* monoclinic AlBeCuHgTe4 (space group Pc, monoclinic), H_i center: the study of a defect (r²SCAN, against HSE06's band edges) ΔE_f of the defect at midgap under optimal growth conditions for its formation 1.61 eV
* tetragonal AsCaLi (space group P4/nmm, tetragonal), H_i center: the study of a defect (r²SCAN+rVV10, against HSE06's band edges) ΔE_f of the defect at midgap under optimal growth conditions for its formation 0.92 eV
* chalcopyrite N2SiZn, Ar_i center: the study of a defect (r²SCAN, against HSE06's band edges) ΔE_f of the defect at midgap under optimal growth conditions for its formation 10.72 eV, interstitial E_f at E_F = E_g/2 (elemental chemical potential) 10.72 eV
* tetragonal Be2InLiTe4 (space group I-4, tetragonal), Na_Be center: the study of a defect (r²SCAN, against HSE06's band edges) ΔE_f of the defect at midgap under optimal growth conditions for its formation 0.87 eV